{"formula": "diamond cubic Si", "sg": "Fd-3m", "case": "C on Si's site next to Te on Si's site, net spin 1 μB at charge +1 and 0 μB at charge 0", "xc": "DD-r2SCAN", "remark": "from an extrapolated curve; such barriers missed their lab check, and real ones can be far lower", "classical barrier for electron capture at charge state +1 (configuration-coordinate diagram) [eV]": 0.80, "classical h⁺ capture barrier (CCD curve crossing, q_initial = 0) [eV]": 0.48}
{"formula": "α-Al2O3", "sg": "R-3c", "case": "F on O's site next to a vacancy of O, net spin 0 μB at charge -1 and 1 μB at charge -2", "xc": "DD-r2SCAN", "remark": "a lower electronic state was found; the same atoms are lower as another defect; such barriers missed their lab check, and real ones can be far lower", "classical barrier for electron capture at charge state -1 (configuration-coordinate diagram) [eV]": 0.03, "Marcus-theory energy barrier to electron capture, initial charge -1 [eV]": 0.03}
{"formula": "hexagonal La2O3", "sg": "P-3m1", "case": "N on O's site, net spin 0 μB at charge +7 and 1 μB at charge +6, in a metastable form at charge +7", "xc": "hybrid DFT (HSE06)", "remark": "it has rearranged away from the named sites; a lower electronic state was found; one charge is never the lowest (negative U); an unsure charge correction; one charge would lose its carrier to a band; the carrier changes its orbital on the way; the host also self-traps holes; such barriers missed their lab check, and real ones can be far lower", "classical h⁺ capture barrier (CCD curve crossing, q_initial = +6) [eV]": 0.45, "activation barrier for capture of a hole at charge +6, Marcus model [eV]": 0.40}
{"formula": "c-In₂O₃", "case": "Vac_O-Sn_In associate, In site with 6 O ligands, mean bond length 2.19 Å, net spin moment 0 μB when the charge is +3 and 1 μB when it is +2", "xc": "HISS", "remark": "one charge is never the lowest (negative U); the pair isn't bound at some charges; from an extrapolated curve; such barriers missed their lab check, and real ones can be far lower", "classical barrier for electron capture at charge state +3 (configuration-coordinate diagram) [eV]": 0.00, "Marcus-theory energy barrier to electron capture, initial charge +3 [eV]": 0.00}